Simulation summary

| formula | system | theory | remark | result |
|---|---|---|---|---|
| bilayer of GaSe-type Ga2SSe (Se-Ga-Ga-S from the bottom) on GaSe in AbbA AbbA stacking | sites lettered from the bottom, anions in capitals, strained to a common lattice | optB86b-vdW | not checked against measurements; sensitive to the choice of valence shells | energy relative to AbbA BccB stacking 66.76 meV per unit cell; interlayer spacing between the facing atomic planes 3.850 Å |
| parallel bilayer of GaSe-type AlTe in AbbA AbbA stacking | sites lettered from the bottom, anions in capitals | r2SCAN+rVV10 | not checked against measurements | energy relative to AbbA BccB stacking 74.58 meV per unit cell; interlayer spacing between the facing atomic planes 4.355 Å |
| bilayer of GaSe-type Ga2SeTe (Se-Ga-Ga-Te from the bottom) on GaSe-type Ga2SeTe (Te-Ga-Ga-Se from the bottom) midway between AbbA BccB and AbbA CaaC stacking | sites lettered from the bottom, anions in capitals | optB86b-vdW | not checked against measurements; sensitive to the choice of valence shells | energy relative to AbbA BccB stacking 18.89 meV per unit cell; interlayer spacing between the facing atomic planes 3.273 Å |
| a bilayer of GaSe-type GaInS2 (S-Ga-In-S from the bottom) on GaSe with its upper layer shifted 5/6 of the cell's long diagonal from AbbA AbbA stacking | sites lettered from the bottom, anions in capitals, strained to a common lattice, AbbA BccB is at 1/3 | r2SCAN+rVV10 | not checked against measurements | energy relative to AbbA BccB stacking 44.98 meV per unit cell; interlayer spacing between the facing atomic planes 3.605 Å; electrostatic potential step (vacuum above minus below) -372.5 mV |
| bilayer of GaSe-type In2SSe (Se-In-In-S from the bottom) on GaSe-type In2SSe (S-In-In-Se from the bottom) midway between AbbA BccB and AbbA CaaC stacking | sites lettered from the bottom, anions in capitals | DFT-LDA | not checked against measurements | energy relative to AbbA BccB stacking 18.55 meV per unit cell; interlayer spacing between the facing atomic planes 3.043 Å |
| bilayer of GaSe-type GaInSe2 (Se-Ga-In-Se from the bottom) with its upper layer shifted 7/12 of the cell's long diagonal from AbbA AbbA stacking | sites lettered from the bottom, anions in capitals, AbbA BccB is at 1/3 | r2SCAN+rVV10 | not checked against measurements | energy relative to AbbA BccB stacking 11.49 meV per unit cell; interlayer spacing between the facing atomic planes 3.289 Å; electrostatic potential step (vacuum above minus below) -482.2 mV |
| parallel-aligned GaSe homobilayer halfway along the AbbA BccB to AbbA CaaC switching pathway | at +2% biaxial strain, sites lettered from the bottom, anions in capitals | DFT-LDA | not checked against measurements | energy relative to AbbA BccB stacking 17.16 meV per unit cell; interlayer spacing between the facing atomic planes 3.196 Å |
| bilayer of GaSe-type Ga2SSe (S-Ga-Ga-Se from the bottom) with its upper layer shifted 5/12 of the cell's long diagonal from AbbA AbbA stacking | sites lettered from the bottom, anions in capitals, AbbA BccB is at 1/3 | r2SCAN+rVV10 | not checked against measurements | energy relative to AbbA BccB stacking 7.94 meV per unit cell; interlayer spacing between the facing atomic planes 3.303 Å; electrostatic potential step (vacuum above minus below) 420.3 mV |